Calculated properties

crystal; space group; case; method; remark; result
2H-tungsten telluride; -; temperature: 600, bands: hse06, carriers: electrons, doping: 19; AMSET without the carriers' screening of phonons (r2SCAN's bands fitted to HSE06's, with spin-orbit coupling); -; "AMSET-predicted Seebeck coefficient α at 600 K for 10¹⁹ cm⁻³ electron doping -492 μV K⁻¹; n-type PF_max at 600 K calculated with AMSET 140.0 μW/(cm K²); AMSET-calculated best-axis power factor (PF) at 600 K, maximized over electron concentration 178.1 μW/(cm K²); ratio of the maximum n-type power factor along the best axis to the worst-axis power factor at the same carrier concentration (AMSET, 600 K) 2.8; zT_max (n-type, 600 K, assumed κ_lat) 3.35"
Ti3Mo3Si2; R32, No. 155; -; r²SCAN; the magnetic order is undecided; net magnetic moment μ 0.12 μ_B/atom